| Crystal | Symmetry | Functional | Result |
|---|---|---|---|
| johachidolite (CaAlB3O7) | - | DFT (r2SCAN) | 1D u_rms(Ca) at 0 K 0.051 Å; 1D u_rms(Al) at 0 K 0.042 Å; 1D u_rms(B) at 0 K 0.048 Å; 1D u_rms(O) at 0 K 0.048 Å |
| CaMn3Cl8 | R-3m | r²SCAN+U+rVV10 | 1D u_rms(Ca) at 0 K 0.059 Å; 1D u_rms(Mn) at 0 K 0.054 Å; 1D u_rms(Cl) at 0 K 0.059 Å |
| Y3Au3Sb4 | I-43d | DFT (r2SCAN) | 1D u_rms(Y) at 0 K 0.042 Å; 1D u_rms(Au) at 0 K 0.035 Å; 1D u_rms(Sb) at 0 K 0.037 Å |
| neodymium chromium germanide NdCrGe3 | P6_3/mmc | DFT (r2SCAN) | 1D u_rms(Nd) at 0 K 0.038 Å; 1D u_rms(Cr) at 0 K 0.044 Å; 1D u_rms(Ge) at 0 K 0.041 Å |